Calculated properties

According to r2SCAN+rVV10, Ni(111)/ZrS3 monolayer (remark: the sheet didn't stay whole) has a unrelaxed work of separation of 2.372 J/m², a spacing of 1.857 Å, a work function of the contact of 5.029 eV and a change of vacuum level on adding the sheet of -0.138 eV.
According to r2SCAN+rVV10 with HSE06 band edges, P63/mmc AlTi4N3(0001) on I4/mmm Ba2ZrS4(001) (remark: this method failed a lab check: a barrier's change between two metals on one substrate) has an electron barrier of -1.34 eV and a hole barrier of 2.70 eV.
At the r2SCAN+rVV10 with HSE06 band edges level, CaS(100) contacted by TaC(100) (remark: this method failed a lab check: a barrier's change between two metals on one substrate) shows an electron barrier of 0.94 eV and a hole barrier of 2.45 eV.
According to r2SCAN, crystalline ReTa on a-HfO2 (remark: a learned potential made the glass) has a work function of the parted electrode of 4.610 eV and a unrelaxed work of separation of 3.493 J/m².
According to r2SCAN with HSE06 band edges, the ZnO(0001)–ScAg interface (remark: this method failed its lab check) has an electron barrier of 0.01 eV and a hole barrier of 2.49 eV.
According to r2SCAN+rVV10, RuAl(110) on HfB12(110) has a work of separation of 5.34 J/m², a shortest distance across of 2.09 Å and a contact potential of -0.19 eV.
According to r2SCAN, amorphous Ti0.7Nb0.3O1.56N0.39 on GaN (remark: a learned potential made the glass) has an insulator density of 3.810 g/cm³ and an insulator's optical permittivity of 5.602.
At the r2SCAN level, the InAlAs2(001)–Lu3Si5 interface shows an interface energy of 0.07 J/m².
According to r2SCAN, the GaN(10-10)–ErGa2 interface has an interface energy of 0.56 J/m².
According to r2SCAN+rVV10 with HSE06 band edges, the CaGeN2(101)/BaCO3(100) interface has a valence offset (film less substrate) of 1.97 eV and a conduction offset (film less substrate) of -0.28 eV.
According to dielectric-dependent PBE0, the a-Si0.8Sm0.2O1.9/GaN insulator-semiconductor interface (remark: a learned potential made the glass; 4f levels left out) has a computed insulator gap of 8.192 eV.
At the HSE06+SOC level, an AlAsP (P fraction 0.125)/Al0.875Ga0.125As0.8125P0.1875 heterostructure on a (001) In0.0625Ga0.9375As substrate shows an electron barrier from the first layer into the second of 0.025 eV, a hole barrier from the first layer into the second of -0.053 eV, a computed first layer's gap of 1.929 eV and a computed second layer's gap of 1.901 eV.
At the r2SCAN+rVV10 level, P-31m CaSb2O6(10-12) on 4H SiC(11-20) shows a work of separation of 2.23 J/m², a shortest distance across of 1.74 Å and an interface dipole of -1.49 eV.
According to r2SCAN+rVV10, F-43m InP(100) on P4/nmm BaZrN2(001) has a work of separation of 1.60 J/m², a shortest distance across of 1.72 Å and an interface dipole of 4.15 eV.
At the r2SCAN+rVV10 with HSE06 band edges level, the SrF2(110) (fluorite structure)/Sr(111) interface shows an electron barrier of 1.15 eV.
According to r2SCAN+rVV10, Sr2Sn(100) on NaHF2(11-20) has a work of separation of 0.65 J/m², a shortest distance across of 2.46 Å and an interface dipole of 0.52 eV.